compound & case & theory & remark & result \\
\hline
clean W(110) & reaction [C8H17S]* + HfCl4 → Cl* + [C8H17S]HfCl3* at a full inhibitor layer of 1-octanethiol (bound by OctSH → C8H17S* + ½ H2; 6.1 per nm²), less one molecule per cell,, 1.48 nm² cell & r²SCAN+rVV10 & not checked against measurements & reaction energy (from the separated reactants to the adsorbed products) -0.09 eV; reaction energy (from the separated reactants to the separated products) 2.44 eV \\
OH-terminated amorphous HfO₂ (6.7 OH nm⁻²) & H2O adsorbed on a full inhibitor layer of aniline (bound by aniline + OH* → C6H6N* + H2O; 4.2 per nm²), 1.19 nm² cell & r²SCAN+rVV10 & one patch of a glass that a learned potential made & harmonic entropy of adsorption (250 °C, 1 bar) -148 J/(mol K) \\
bare Ru(0001) & reaction CH3S* + H2O → MeSH + OH* at a full inhibitor layer of methanethiol (bound by MeSH → CH3S* + ½ H2; 6.3 per nm²), 1.57 nm² cell, gas at 10 Pa & transition-state theory on rev-vdW-DF2//r²SCAN+rVV10 & r2SCAN+rVV10 missed its lab check on layers' densities and losses & Arrhenius activation energy of desorption of the gaseous product (250 °C) 0.93 eV; log10 of the rate constant of desorption of the gaseous product in s⁻¹ (250 °C) 8.4 \\
OH-terminated amorphous SiO₂ (4.1 OH nm⁻²) & reaction C10H23Si* + H2 → C10H24Si + H* at a full inhibitor layer of (dimethylamino)dimethyl(octyl)silane (bound by SiMe2(nOct)(NMe2) + H* → SiC10H23* + C2H7N; 2.8 per nm²), 1.45 nm² cell, gas at 10 Pa & transition-state theory on rev-vdW-DF2//r²SCAN+rVV10 & r2SCAN+rVV10 missed its lab check on layers' densities and losses; crowded by its periodic images; one patch of a glass that a learned potential made; the reference surface relaxed to a lower form; the slab has a lower form & Arrhenius activation energy of the reaction from the adsorbed state (250 °C) 2.31 eV; log10 of the rate constant of the reaction from the adsorbed state in s⁻¹ (250 °C) -11.3; log10 of the reverse rate constant in s⁻¹ (250 °C) -1.6; log10 of the reaction probability per collision (250 °C) -25.7 \\
clean TiN(100) & reaction Ru(EtCp)(NC4H4) → C11H12NRu* + H* (by C-H scission, on the surface's metal atoms; Ru(EtCp)(NC4H4) = (ethylcyclopentadienyl)(pyrrolyl)ruthenium) at a full inhibitor layer of bis(dimethylamino)dimethylsilane (bound by SiMe2(NMe2)2 → SiC4H12N* + C2H6N*; 1.1 per nm²), less one molecule per cell,, 1.78 nm² cell, gas at 10 Pa & transition-state theory on r²SCAN+rVV10 & not checked against measurements; with estimated vibrations & Arrhenius activation energy of the reaction from the adsorbed state (250 °C) 1.82 eV; log10 of the prefactor of the reaction from the adsorbed state in s⁻¹ (250 °C) 13.1; log10 of the rate constant of the reaction from the adsorbed state in s⁻¹ (250 °C) -4.4; log10 of the reaction probability per collision (250 °C) 0.0 \\
clean Cu(111) & inhibitor layer of CF3C2H4SH (bound by CF3C2H4SH → C3H4SF3* + ½ H2), 1.48 nm² cell, 0.7 molecules per nm² & r²SCAN+rVV10 & - & fraction of the surface covered by the molecules' van der Waals spheres 0.21; diameter of the widest opening 9.0 Å; mean height of the molecules' top atoms above the surface 5.1 Å \\